| Crystal | Symmetry | System | Method | Remark | Result |
|---|---|---|---|---|---|
| clean (100) surface of germanium with p(2×2) ordering of buckled dimers | - | surface Ge atom (bonded to 3 Ge, and to C of the adsorbate; 0.5 Å below the adsorbate-free surface's top heavy atom) beside intact adsorbed acetone, surface coverage 0.78 nm⁻² | r2SCAN on r2SCAN+rVV10 geometries | - | Bader charge of Ge (ground state) 0.24 e; Bader charge of Ge (with the core hole, counting its charge) -0.09 e |
| rutile GeO2 | P42/mnm | Ga on Ge's site next to a vacancy of O, in its lowest form at each charge | r²SCAN | not checked against measurements | lowest principal value of the elastic dipole (positive if it expands the crystal) (charge -1, Fermi level at the valence band top) 0.2 eV; middle principal value of the elastic dipole (positive if it expands the crystal) (charge -1, Fermi level at the valence band top) 5.5 eV; highest principal value of the elastic dipole (positive if it expands the crystal) (charge -1, Fermi level at the valence band top) 8.9 eV |
| monoclinic InGaZnO$_{4}$ | P2/m | complex of Zn on the Ga site and Li on the Zn site, Ga and Zn ordered in rows, charge -1, spin 1/2, about C1 symmetry, nucleus: In with 6 O at 2.14 to 2.25 Å, 3.11 Å from the atom with the most spin | HSE | - | quadrupole coupling eQVzz/h of ¹¹⁵In 193 MHz; field-gradient asymmetry η 0.45; net spin on the atom (in its Voronoi cell) -0.002 electrons; net s spin on the atom (in its PAW sphere) -0.001 electrons; net p spin on the atom (in its PAW sphere) -0.002 electrons |
| 4H-SiC | P6$_{3}$mc | complex of a N interstitial defect and a C interstitial, lowest formation energy configuration for each q | HSE | not checked against measurements | transition level above valence band (+1/-1) 2.64 eV; pressure coefficient of the transition level's height above the valence band (+1/-1) 3 meV/GPa; pressure coefficient of the transition level's depth below the conduction band (+1/-1) -1 meV/GPa |
| reaction Sc(Me-amd)Cp2* → Sc(CH3NC(CH3)NCH2)Cp2* + H* on Al/Sc-terminated Al3Sc(111) precovered with 2.0 (Cp) per nm² | - | 2.03 nm² cell, Me-amd: N,N'-dimethylacetamidinate | RPBE//rev-vdW-DF2 | the reactant is unbound in this method, so this means little | activation barrier from the adsorbed reactant 1.34 eV |
| reaction SiH3CH3* → CH3* + SiH3* on Si-terminated PtSi(011) (axes b < a < c) precovered with 4.4 PF3 per nm² | - | A = 1.58 nm² | optB88-vdW//rev-vdW-DF2 | not checked against measurements; the layer rearranges into a lower form than its reference; an adsorbed state may be short-lived; the search may have missed a lower arrangement of the layer | reaction energy (each species adsorbed separately) -1.04 eV |
| reaction AlH(CH3)2* → Al(CH3)2* + H* on Al-terminated γ-TiAl(110) precovered with 17.5 Al per nm² | - | A = 1.37 nm² | harmonic transition-state theory on optB88-vdW//rev-vdW-DF2 | the same calculation in rev-vdW-DF2 missed its lab check on clean surfaces' barriers | log10 of the reaction probability per collision from the gas (300 °C) 0.0 |
| NiCl$_{2}$(10$\bar{1}$4) slab | - | ligand transfer Cl* + SiI(CH3)3 → I* + SiCl(CH3)3, which hands I to a top Ni atom (originally bonded to 5 Cl), cell area 1.44 nm² | r2SCAN+rVV10 | - | I-Ni distance at the transition state (a bond that the reaction forms) 2.62 Å; Si-Cl distance at the transition state (a bond that the reaction forms) 2.55 Å; Si-I distance at the transition state (a bond that the reaction breaks) 3.14 Å; Cl-Ni distance at the transition state (a bond that the reaction breaks) 2.44 Å; lower bound on the transition state's imaginary frequency 109 cm-1 |
| Pca2₁ Hf$_{0.75}$Zr$_{0.25}$O$_{2}$ with 12.5% Y on cation sites, compensated by vacancies on 3.12% of O sites | - | zero stress, single Hf$_{21}$Zr$_{7}$Y$_{4}$O$_{62}$ SQS cell, homogeneous polarization switching with polar and spacer layers interchanged | LDA | not checked against measurements | switching barrier 45.4 meV per formula unit; energy of the reversed state relative to the start, with the dopants left in place 45.0 meV per formula unit; spontaneous polarization (half the charge switched along c) 42.0 μC/cm² |
| interstitial oxygen near the interface between Al$_{2}$O$_{3}$ and Ge(001) | - | 0.5 Å into the Ge from interface 2, the lower (001) face of Ge against Al2O3, bonded to 3 Ge at charge 0, bonded to 1 Al + 2 Ge at charge -2 | HSE | one site in one model; one charge is only metastable; includes a wider rearrangement of the stack; the defect moves or rebonds away from this site; not converged with the cell's size; this method missed its lab check; includes rebonding | vertical level above valence band of Ge (charge -1 to 0) 0.40 eV; relaxation energy after the vertical transition (charge -1 to 0) 0.47 eV; mass-weighted displacement ΔQ between the charge states (0/-1) 27.4 amu^½ Å |
| amorphous In-Ga-Zn oxide (In:Ga:Zn = 5:1:3) | - | In atom (bonded to 6 O at 2.12 to 2.31 Å), defect-free, quenched sample 6 | LAK on r2SCAN geometries | such values missed their lab check, which had only other elements; a learned potential made the glass; the sign means little, as η is near 1 | quadrupole coupling C_Q of ¹¹⁵In 180 MHz |
| amorphous 5:1:6 indium-gallium-zinc oxide | - | Zn atom (bonded to 4 O; to 5 O without the defect; 2.62 Å from the defect) at an O vacancy with one H 2.1 Å away (charge -1; as H on metal; the missing O was bonded to 2 In and 2 Zn; the metals nearest to the vacant site are In at 1.4 Å, Zn at 2.2 Å, Zn at 2.6 Å, Zn at 2.7 Å and In at 2.7 Å) | LAK on r2SCAN geometries | such values missed their lab check; a learned potential made the glass; the structure isn't a minimum in HSE06; it may ionize in a larger cell; metals trap two of the electrons, and in HSE06 such forms are almost never as stable as charge +1 | quadrupole coupling C_Q of ⁶⁷Zn 36.8 MHz |
| W at the Σ3 (111)[1-10] symmetric tilt grain boundary (coherent twin) in fcc Rh | - | substituting for Rh, 1.33 solute atoms per nm² | PBEsol + Landauer transport | the same calculation in r2SCAN missed its lab check on pure metals' clean boundaries; may not be converged | specific resistance added to the clean boundary's 0.060 fΩ m²; specific resistance 0.138 fΩ m²; mean electron reflection probability 23.3 %; Landauer conductance per area 1.687 ×10¹⁵ S/m² |
| ordered Hf$_{0.5}$Zr$_{0.5}$O$_{2}$ | Pc | complex of Si on the Hf site and Mg on the Hf site, polar orthorhombic phase, Hf and Zr in alternate (001) planes, charge -1, spin 1/2, about C1 symmetry, nucleus: Si with 4 O at 1.60 to 1.69 Å and 1 Zr at 2.94 Å, part of the defect, 3.24 Å from the atom with the most spin | PBEsol on HSE06 geometries | this charge is never the stable one; the isotropic part lacks core polarization | isotropic ²⁹Si hyperfine coupling a 2.69 MHz; axial ²⁹Si hyperfine coupling b (A∥ = a + 2b) -0.36 MHz |
| clean Al(111) | - | ordered monolayer of the alkyne C20H38 (R-C≡CH → RCC* + ½ H2, R = octadecyl), Γ = 4.15 molecules nm⁻², 2/cell | rev-vdW-DF2 | - | number of gauche bonds in the tails 0 per cell; mean number of bonds to the surface 1.5 per molecule; mean bond length from the molecule's C to the surface's Al 2.11 Å |
| cubic RuTi | Pm$\bar{3}$m | Ge on the Ru site, element-rich limits at μ$_{i}$ = μ$_{i}$(pure element) or where a vacancy formation energy reaches zero, other compounds neglected | optB86b-vdW on r2SCAN geometries | not checked against measurements | solution energy (Ru-rich, Ge from bulk Ge) 1.11 eV; solution energy (Ti-rich, Ge from bulk Ge) -0.42 eV |
| amorphous In-Zn oxide (In:Zn = 1:5) | - | Zn atom (bonded to 4 O; to 5 O without the defect; 2.56 Å from the defect) at an O vacancy holding two H (charge 0; as two H on metals; the missing O was bonded to 4 Zn; nearest metals Zn at 1.7 Å, Zn at 2.0 Å, Zn at 2.1 Å, Zn at 2.6 Å and In at 3.1 Å) | r²SCAN | not checked against measurements; a learned potential made the glass; with the core hole its sign may differ | initial-state Zn 1s binding-energy shift (relative to its element's mean in the defect-free film) 0.26 eV; initial-state Zn 1s binding-energy shift (relative to the same atom without the defect) 0.24 eV |
| MgO | - | Cu on the Mg site, charge 0, spin 1/2, about D4h symmetry, nucleus: Cu with 6 O at 2.03 to 2.16 Å, part of the defect and with the most spin | HSE | transition-metal guests' couplings missed their lab check; the orbital term is left out, and may be large | axial ⁶³Cu hyperfine coupling b (A∥ = a + 2b) 300 MHz |
| Ag at the coincidence interface of Mo(110) with two sheets of graphene | - | most stable site, one solute atom per 1.12 nm², matched at 16:22 surface cells, rotated by 6.2°, graphene strained by -0.1% and -2.6% | r2SCAN+rVV10 | an idealized interface, with no sites tried inside the graphene | shortest Ag-Mo distance from the solute 2.76 Å; shortest Ag-C distance from the solute 3.07 Å; Bader charge of the Ag solute -0.44 e; Hirshfeld magnetic moment of the Ag solute 0.00 μB; Voronoi volume of the Ag solute 17.6 Å³ |
| bixbyite In$_{2}$O$_{3}$ | Ia$\bar{3}$ | complex of Zn on the In site and Sn on the In site, charge +1, spin 1/2, on the In site with 6 O at a mean 2.19 Å and the In site with 6 O at a mean 2.19 Å, about C1 symmetry, nucleus: O with 4 In at 2.15 to 2.29 Å, 2.66 Å from the atom with the most spin | PBEsol on HSE06 geometries | a lower, rearranged state exists | isotropic ¹⁷O hyperfine coupling a -7.05 MHz; axial ¹⁷O hyperfine coupling b (A∥ = a + 2b) -22.1 MHz; quadrupole coupling eQVzz/h of ¹⁷O -1.44 MHz; net spin on the atom (in its Voronoi cell) 0.139 electrons |
| tetragonal (P42/nmc) ZrO2 with V on 6.25% of the cation sites and N on 3.12% of the anion sites | - | stress-free, one quasi-random Zr30V2O62N2 cell | r2SCAN+rVV10 | - | mean Bader charge of V 2.23 e; mean Bader charge of Zr 2.69 e; mean Bader charge of O -1.33 e; mean Bader charge of N -1.36 e |
| interstitial hydrogen close to the interface of o-HfO$_{2}$(100) with amorphous SiO$_{2}$ | - | 4.0 Å from interface 2 on the orthorhombic HfO$_{2}$ side, q = +1: bonded to 1 O, q = -1: bonded to 3 Hf | HSE | one site in one model; the H stays a proton, with its electrons on the stack's own atoms; this method missed its lab check | effective correlation energy U (charge 0) -2.46 eV |
| 1T-HfS2 | P-3m1 | B on S's site | r2SCAN+rVV10 with HSE06 band edges | a further charge may be stable | highest stable charge 5 e |
| cubic ordered Ga$_{0.25}$Al$_{0.75}$P | P$\bar{4}$3m | As on the P site, chemically ordered alloy, elemental reservoirs (Δμ$_{i}$ = 0 for all species) | HSE | not checked against measurements | formation energy with Fermi level in mid gap 0.26 eV; most stable charge with Fermi level in mid gap 0.00 e; formation energy with Fermi level at valence band top (charge 0) 0.26 eV |
| AlN | - | complex of a H interstitial defect and Ca on the Al site, lowest formation energy configuration for each q | DD-r2SCAN | not checked against measurements | lowest principal value of the elastic dipole (positive if it expands the crystal) (charge 0) 15.9 eV; middle principal value of the elastic dipole (positive if it expands the crystal) (charge 0) 20.6 eV; highest principal value of the elastic dipole (positive if it expands the crystal) (charge 0) 20.7 eV |
| β-Si$_{3}$N$_{4}$(0001) (Cl: 6.0 nm⁻², NH: 6.0 nm⁻²) | - | etch step (*N)2SiCl2 + HCl(g) → (*N)SiCl3 + *NH (HCl breaking the Si-N back bond; once the site has reacted with 1 HCl; the site also has a dative bond to *NH2), in-plane cell area of 1.50 nm² | r2SCAN+rVV10 | one edge is a state of the slab's back; other bonds change too; the saddle covers only a later part of the step | calculated gap of the thin slab with its surface states (at the transition state) 4.14 eV |
| amorphous ternary oxide containing gallium and zinc in a mole ratio of 5 to 1 | - | Ga atom (bonded to 5 O; 2.71 Å from the defect) at interstitial H (charge -1; as a hydroxyl; nearest metals Ga at 2.4 Å, Ga at 2.6 Å, Zn at 2.6 Å, Ga at 2.7 Å and Zn at 2.9 Å) | r²SCAN | such values missed their lab check; a learned potential made the glass; metals trap two of the electrons; includes a lasting rearrangement of the glass | quadrupole coupling C_Q of ⁷¹Ga -25.5 MHz; field-gradient asymmetry η 0.36 |
| amorphous ternary oxide containing indium and gallium in a mole ratio of 1 to 1 | - | Ga atom (neighbours O at 1.82, 1.83 and 1.86 Å; H at 1.60 Å; nearest metal Ga at 3.13 Å; 1.6 Å from the defect) at an O vacancy with one H 2.1 Å away (charge -1; as H on metal; the missing O was bonded to 3 Ga; the metals nearest to the vacant site are Ga at 1.7 Å, In at 1.7 Å, Ga at 2.7 Å, Ga at 3.3 Å and Ga at 3.4 Å) | HSE06 ΔSCF on r2SCAN geometries | not checked against measurements; a learned potential made the glass; metals trap two of the electrons, and in HSE06 such forms are almost never as stable as charge +1; includes a lasting rearrangement of the glass; without the cell's charged background, about 0.2 eV higher per unit of positive charge | core-level Ga 2p binding-energy shift (relative to its element's mean in the defect-free film) -0.32 eV |
| aqueous cleavage of the Si-O bond of SiF-O at a corner of the prism Si6O9, on the edge between its two triangles, whose other corners bear H (a cluster model of SiO2) by HF2⁻ | - | associative pathway, 3 additional explicit waters, etchant concentration 1 mol/L | LC-ωPBE-D3(BJ)/SMD//B3LYP-D4 | this method missed its lab check | Gibbs energy barrier at 25 °C (largest rise from the reactants or any minimum reached first) 44.1 kJ/mol; log10 of the Eyring rate per bond in s⁻¹ (25 °C, 1 mol/L of etchant) 5.1 |
| adsorbed Mn cluster of size n = 6 on Pt(111) | - | non-reacted adsorption configuration | GGA-PBEsol | the same calculation in r2SCAN+rVV10 missed its lab check | energy of the heaped or upright form less the flat-lying form 1.70 eV |
| Al-substituted wurtzite ZnO (cation-site fraction 4.17%) with compensating cation vacancies (cation-site fraction 2.08%) | - | cell relaxed to zero stress, single Zn$_{45}$Al$_{2}$O$_{48}$ SQS, all units switched together via the layered hexagonal phase | GGA-PBEsol | not checked against measurements | switching barrier 105.2 meV per formula unit; energy of the reversed state relative to the start, with the dopants left in place 0.1 meV per formula unit |
| monoclinic ZrO$_{2}$ | P2$_{1}$/c | complex of Y on the Zr site and N on the O site, charge +1, spin 1/2, on the O site with 3 Zr at a mean 2.09 Å, about C1 symmetry, nucleus: Y with 6 O at 2.17 to 2.32 Å and 1 N at 3.02 Å, part of the defect, 3.02 Å from the atom with the most spin | HSE | the isotropic part lacks core polarization | principal ⁸⁹Y hyperfine value (smallest in size) -0.08 MHz; principal ⁸⁹Y hyperfine value (middle in size) 0.17 MHz; principal ⁸⁹Y hyperfine value (largest in size) 0.18 MHz |